Computed values

rVV10 run on CuSe₂Cl (P2₁/c), two-dimensional structure, 1-layer finished: E_vac − E_VBM = 5.6 eV